Simulation summary

* YIr4B4 in P42/n, carbon dopant on a boron site (C_B), 1 of 16 replaced: r²SCAN cell length a 7.625 Å, unit cell dimension c 3.937 Å, average distance from the dopant site to its nearest neighbor 1.808 Å, relative change in mean atomic volume -0.094 %
* In5Ga3Se7S in P1, silicon dopant on a gallium site (Si_Ga) (site 2 of 3), 1 of 6 replaced: r2SCAN+D3(BJ) cell length a 3.942 Å, unit-cell parameter b 6.726 Å, unit cell dimension c 16.92 Å, ⟨d⟩ from the doped site to its 4 NNs 2.440 Å, relative change in mean atomic volume 0.050 %
* NiZnAs in F-43m: r²SCAN cell length a 5.616 Å
* NbVO5 in Pnma, hafnium dopant on a niobium site (Hf_Nb), 1 of 4 replaced: r²SCAN cell length a 11.97 Å, unit-cell parameter b 5.593 Å, unit cell dimension c 7.033 Å, ⟨d⟩ from the doped site to its 6 NNs 2.060 Å, relative change in mean atomic volume 2.019 %
* Y2Ir3Si5 in C2/c, Pb substituting for Si (site 1 of 3), 1 in 20: r²SCAN cell length a 12.99 Å, unit-cell parameter b 9.925 Å, unit cell dimension c 5.836 Å, ⟨d⟩ from the doped site to its 4 NNs 2.645 Å, relative change in mean atomic volume 1.862 %
* SnGe8C in Cm, indium dopant on a germanium site (In_Ge) (site 4 of 8), 1 of 24 replaced: r²SCAN cell length a 6.813 Å, unit-cell parameter b 3.934 Å, unit cell dimension c 16.62 Å, ⟨d⟩ from the doped site to its 4 NNs 2.656 Å, relative change in mean atomic volume 1.036 %
* c-Zr3N4, platinum dopant on a zirconium site (Pt_Zr), 1 of 12 replaced: r²SCAN cell length a 6.826 Å, relative change in mean atomic volume 2.104 %
* Ba2In5Al3 in C222: r²SCAN cell length a 6.840 Å, unit-cell parameter b 6.852 Å, unit cell dimension c 11.76 Å
* Y3Cu8Ga in Cm, silver dopant on a copper site (Ag_Cu) (site 2 of 4), 1 of 24 replaced: r²SCAN cell length a 8.877 Å, unit-cell parameter b 5.128 Å, unit cell dimension c 8.960 Å, ⟨d⟩ from the doped site to its 6 NNs 2.670 Å, relative change in mean atomic volume 1.285 %
* Pt2Ni3 in Pm: r²SCAN cell length a 6.350 Å, unit-cell parameter b 2.677 Å, unit cell dimension c 7.755 Å, calculated density 14.71 g/cm^3, average nearest-neighbor distance 2.509 Å, conventional unit-cell parameter β 104.2 °
* Hf2Ta2CN3 in P-3m1, vanadium dopant on a tantalum site, 1 of 8 replaced: r²SCAN cell length a 3.070 Å, unit cell dimension c 10.87 Å, ⟨d⟩ from the doped site to its 6 NNs 2.208 Å, relative change in mean atomic volume -0.895 %
* MoTe2 in P-6m2, arsenic dopant on a tellurium site (As_Te) (site 2 of 3), x_As = 2.38%: r2SCAN+rVV10 cell length a 3.539 Å, unit cell dimension c 21.89 Å, ⟨d⟩ from the doped site to its 3 NNs 2.503 Å, relative change in mean atomic volume -0.655 %
* TaMnCoGa in F-43m: r²SCAN cell length a 5.894 Å, calculated density 11.82 g/cm^3, average nearest-neighbor distance 2.552 Å, average distance d_avg from Ga to the 8 nearest atoms 2.552 Å
* CrAu5 in Cmmm: r²SCAN cell length a 4.152 Å, unit-cell parameter b 12.33 Å, unit cell dimension c 4.033 Å
* Fe4Pt3Ni5 in Amm2: r²SCAN cell length a 3.667 Å, unit-cell parameter b 15.66 Å, unit cell dimension c 5.198 Å
* Ni3N in P6322, cobalt dopant on a nickel site (Co_Ni), 1 of 18 replaced: r²SCAN cell length a 4.565 Å, unit cell dimension c 4.249 Å, ⟨d⟩ from the doped site to its 2 NNs 1.808 Å, relative change in mean atomic volume -0.224 %